Computed values

tetragonal Zn8In in I4/mmm, tetragonal; r2SCAN; interband ε2 (3 eV) 11; interband ε2 (5 eV) 1.2
AcC2 in I4/mmm; r2SCAN; energy of formation -0.26 eV/atom
orthorhombic Mg5RuZn6 in Cmmm, orthorhombic; r2SCAN; plasma frequency 4.61 eV; rms Fermi velocity 6.39 ×10⁵ m/s; resistivity times mean free path 15.8 ×10⁻¹⁶ Ω m²; lowest plasma frequency 3.46 eV; highest plasma frequency 5.41 eV; resistivity times mean free path along best axis 11.3 ×10⁻¹⁶ Ω m²
Li2CoRh2O6 in C2/m; r2SCAN+U; hole mass (at 5° from a) 2.7 m_e; hole mass (along b) 5.7 m_e; hole mass (at 5° from the normal to the ab plane) 15 m_e
orthorhombic HfFe4Si2 in Pnnm, orthorhombic; r2SCAN; mean Bader charge (Hf) 1.70 e; mean Bader charge (Fe) -0.12 e; mean Bader charge (Si) -0.61 e
C6H8N2O2S in P-1; r2SCAN+rVV10; distance to the next valence band 0.01 eV
hexagonal CaLa2Au6 in P6/mmm, hexagonal; r2SCAN; electrons per atom (filled shells, La 5d) 2.2; band centre from the Fermi level (filled shells, La 5d) -2.87 eV; electrons per atom (filled shells, La 4f) 0.2; band centre from the Fermi level (filled shells, La 4f) -2.37 eV; electrons per atom (filled shells, Au 5d) 9.7; band centre from the Fermi level (filled shells, Au 5d) -4.64 eV
ZrCoNiSn in F-43m; r2SCAN; mean Bader basin volume (Zr) 13.5 Å³; mean Bader basin volume (Co) 14.7 Å³; mean Bader basin volume (Ni) 14.7 Å³; mean Bader basin volume (Sn) 19.2 Å³
tetragonal MgAgGa2 in I4/mmm, tetragonal; r2SCAN; interband ε2 (0.5 eV) 172; interband ε2 (0.75 eV) 87; interband ε2 (1 eV) 59; interband ε2 (1.25 eV) 45; interband ε2 (1.5 eV) 41; interband ε2 (2 eV) 22
rhombohedral EuPaP2 in R-3m, rhombohedral; r2SCAN; net moment 0.00 μB/atom
monoclinic K2Al2Sb3 in P21/c, monoclinic; r2SCAN+rVV10; electrons per atom (filled shells, K 3p) 6.0; band centre from the valence band top (filled shells, K 3p) -14.55 eV; electrons per atom (filled shells, Al 3p) 1.9; electrons per atom (filled shells, Sb 5s) 1.6; band centre from the valence band top (filled shells, Sb 5s) -8.60 eV; electrons per atom (filled shells, Sb 5p) 3.9
YAu2Zn6 in P4/mmm; r2SCAN; unscreened plasma energy of free electrons 7.04 eV; least unscreened plasma energy over polarisations 6.14 eV; lowest plasmon 11.85 eV; plasmonic quality −ε1/ε2 at 633 nm 0.43; sunlight absorbed by an opaque piece 26 %; daylight through a 10 nm film 18 %
tetragonal Ca2YbCu2O4Br2 in I4/mmm, tetragonal; r2SCAN+U+rVV10; sizes of spin moments (with spin-orbit coupling, Yb) 0.55 μB; sizes of spin moments (with spin-orbit coupling, Cu) 0.34 μB
orthorhombic Mg2Ir3Si in Cmmm, orthorhombic; r2SCAN; absorption of a small sphere in water (400 to 700 nm) 16 μm²/μm³; absorption of a small sphere in water (700 to 1350 nm) 8.1 μm²/μm³
orthorhombic germanium monosulfide in Pmma, orthorhombic; HSE06; computed band gap 0.63 eV; vs experiment: GeS (orthorhombic, Pnma): band gap 1.8 eV
monoclinic silver hexafluorogermanate in P21/c, monoclinic; HSE06; computed least direct gap 3.99 eV; computed band gap with spin-orbit coupling 3.85 eV; computed least direct gap with spin-orbit coupling 3.85 eV
NiAs-type palladium antimonide; r2SCAN; interband ε2 (0.5 eV) 47; interband ε2 (0.75 eV) 44; interband ε2 (1 eV) 33; interband ε2 (1.25 eV) 30; interband ε2 (1.5 eV) 26; interband ε2 (2 eV) 15
monoclinic Y4CoAl in C2/c, monoclinic; r2SCAN; energy of formation -0.15 eV/atom
cubic Cu3CoSe4 in P-43m, cubic; r2SCAN; energy of formation -0.21 eV/atom
triclinic CsSrCo2Br8 in P-1, triclinic; r2SCAN+U+rVV10; volume 33.7 Å³/atom
orthorhombic Mn3Fe in Cmmm, orthorhombic; r2SCAN; absorption of a small sphere in water (400 to 700 nm) 13 μm²/μm³; absorption of a small sphere in water (700 to 1350 nm) 4.2 μm²/μm³
monoclinic C20H12N6O2 in P21/c, monoclinic; HSE06; computed least direct gap 3.13 eV; computed band gap with spin-orbit coupling 3.12 eV
tetragonal K2MnBr5 in I4mm, tetragonal; HSE06; computed band gap 1.11 eV
hexagonal LaIrSb in P-62m, hexagonal; r2SCAN; colour CIELAB (L*) 74; colour CIELAB (a*) -2; colour CIELAB (b*) -3; colour CIELAB (C*) 3